DFT results

EAM (force field) predicts that the NiPdCoFe3 (010) surface in Cm (3.6 Å film) has a surface energy σ of 1.75 J/m2. PBE predicts that Cd substituting for Li in antifluorite Li2S in Fm-3m (1 in 32) has an energy of substitution of 3.38 eV. PBE predicts that a neutral indium vacancy (next to 3 P and 1 Sb) in Al3In3P2Sb4 in P3m1 (36-atom cell) has an average outward breathing displacement of the defect's nearest neighbours of -0.169 Å and a maximum atomic displacement in the host lattice of 0.383 Å. PBEsol gives a neutral Te interstitial in Al2CTe in R3m (28-atom cell, from the pure elements) a ΔEf of 1.15 eV. PBE gives the NiCoSi4 (101) surface in P4/mmm (6.2 Å film) a surface energy σ of 1.25 J/m2. Measurements on TiO2 (I41/amd) find a band gap of 3.2 eV (anatase, bulk value). PBE0 predicts that anatase TiO2 in I4_1/amd has a calculated band gap of 4.31 eV. r²SCAN+D3(BJ) gives the Ge3Si2C (100) surface in Imm2 (7.2 Å film) (remark: doubtful: it includes the strain energy of another functional's geometry) a surface energy σ of 1.23 J/m2. Measurements on HfC (Fm-3m) find a work function of 3.3 eV (approximate value). PBEsol gives the (001) surface of rock-salt HfC in Fm-3m (11.5 Å film) an electron work function of 4.24 eV.